Within ωB97M-V//ωB97X-D3(BJ), the gas-phase dissociative electron attachment e⁻ + AlMe2(vinyl) → AlMe2 + C2H3⁻ (remark: not checked against measurements) is found to have a thermochemical threshold energy at 0 K of 3.31 eV.